Calculated properties

Within r2SCAN meta-GGA, NbMoN (P4/mmm) is found to have a net magnetic moment μ of 0.0 μB per atom. Within r²SCAN+rVV10, cubic Ti₄Hg₃PbO₁₂ (#204) is found to have a net magnetic moment μ of 0.0 μB per atom.